Computed values

CaGe2VO7 (C2) by r2SCAN+U -> first-order pressure coefficient of the electronic gap 1.8 meV/GPa, theoretical dE_g/d ln V -0.24 eV, theoretical change in the smallest direct energy gap per unit volumetric strain -0.45 eV, volume scaling exponent of the magnetic moment 0.38, B 133 GPa
Ru2MgSi (Cmcm, #63) by r²SCAN -> CIELAB lightness L* 81, redness (a*) 1, CIELAB b* 4, chroma C* 4
UCa3P4 (P2/c, #13) by r²SCAN -> enthalpy of formation -1.29 eV/atom
NiN3O9 (Ima2, #46) by r2SCAN+U -> nearest-neighbour N–O distance 1.20 Å, nearest-neighbour Ni–O distance 1.98 Å
WNb4Si3 (I4/mcm, #140) by r²SCAN -> hyperbolic bandwidth 0.00 eV, interband ε2 averaged over 800–2500 nm 41
Pd2MnO6 (P-31m, #162) by r2SCAN+rVV10 -> nearest-neighbour Mn–O distance 1.92 Å, nearest-neighbour Pd–O distance 2.00 Å
InK6S4 (P63mc, #186) by r2SCAN+rVV10 -> nearest-neighbour In–S distance 2.51 Å, nearest-neighbour K–S distance 3.20 Å
La3AgGeS7 (P63) by r²SCAN -> in-plane electron effective mass m*ab 1.9 m₀, conduction-band effective mass along c 0.73 m₀
Y8As4PSe3 (R-3m, #166) by r²SCAN -> 4d-projected electron count per Y site in the occupied bands 2.0, 4s-projected electron count per As site in the occupied bands 1.5, mean energy of the filled arsenic 4s states measured from the Fermi level -11.37 eV, 4p-projected electron count per As site in the occupied bands 4.0, mean energy of the filled arsenic 4p states measured from the Fermi level -3.23 eV, 3p-projected electron count per P site in the occupied bands 4.0
BaSn2F6 (C2/c) by r²SCAN -> electric field gradient Vzz at Ba 7.99 ×10²¹ V/m², asymmetry parameter of the electric field gradient at Ba 0.76, Ba quadrupolar coupling magnitude 45.6 MHz, Ba NQR frequency ν_NQR (highest line) 24.9 MHz, electric field gradient Vzz at Sn -25.4 ×10²¹ V/m², asymmetry parameter of the electric field gradient at Sn 0.08
AlMg5Ca6 (Immm, #71) by r²SCAN -> nearest-neighbour Ca–Al distance 3.30 Å, nearest-neighbour Ca–Mg distance 3.36 Å
MgCeK2S4 (P2/m, #10) by r2SCAN+rVV10 shifted to the HSE06 gap -> theoretical optical absorption onset relative to Eg 0.36 eV, energy at which direct absorption first reaches 10 per micrometre 2.82 eV, direct-transition absorption coefficient α(589 nm) 0.00 per μm, ideal solar cell efficiency for a 0.5 μm thick absorber with direct absorption only 8.6 %
Co4InGe6 (I-42m) by r²SCAN -> interband part of Im ε(ω) at a photon energy of 3 eV 19, interband part of Im ε(ω) at a photon energy of 5 eV 15
GdLiO2 (P21/c, #14) by r²SCAN -> enthalpy of formation -3.06 eV/atom
MgLaCa (P4/nmm, #129) by r²SCAN -> volume scaling exponent of the magnetic moment 1.46, B 24.7 GPa
Rh2GaLi3O6 (C2/m, #12) by r²SCAN -> mean Bader effective charge QB of Li 0.91 e, mean Bader effective charge QB of Ga 1.93 e, mean Bader effective charge QB of Rh 1.28 e, mean Bader effective charge QB of O -1.20 e
SrBaPBr (R3m, #160) by r2SCAN+rVV10 -> E_hull 7 meV/atom, cohesive energy of the solid 4.13 eV/atom, theoretical density 4.10 g/cm^3
Sn2InCaTe4 (P2/m, #10) by r2SCAN+rVV10 -> volume per atom 31.6 A^3/atom
Cu2Pd3Co (P4/mmm, #123) by r²SCAN -> theoretical density 10.5 g/cm^3
VTaCu6Te8 (P-4m2, #115) by r2SCAN+rVV10 -> nearest-neighbour Cu–Te distance 2.55 Å, nearest-neighbour V–Te distance 2.56 Å, nearest-neighbour Ta–Te distance 2.66 Å
BiTl4Cl7 (C2/m, #12) by HSE06 -> theoretical direct band gap 2.51 eV, theoretical energy gap including spin-orbit interaction 1.94 eV, theoretical lowest direct energy gap with spin–orbit effects 1.98 eV
VSn3Sr4O12 (Fmmm, #69) by HSE06 -> maximum absolute site-projected moment within V spheres 0.81 Bohr magnetons
Am2Ge (P-62m, #189) by r²SCAN -> 6d-projected electron count per Am site in the occupied bands 1.8, mean energy of the filled americium 6d states measured from the Fermi level -2.18 eV, 5f-projected electron count per Am site in the occupied bands 6.7, mean energy of the filled americium 5f states measured from the Fermi level -0.75 eV, 4s-projected electron count per Ge site in the occupied bands 1.2, mean energy of the filled germanium 4s states measured from the Fermi level -7.91 eV
RuZr2 (Cmcm, #63) by r²SCAN -> 4d-projected electron count per Zr site in the occupied bands 3.0, mean energy of the filled zirconium 4d states measured from the Fermi level -2.08 eV, 4d-projected electron count per Ru site in the occupied bands 7.4, mean energy of the filled ruthenium 4d states measured from the Fermi level -2.58 eV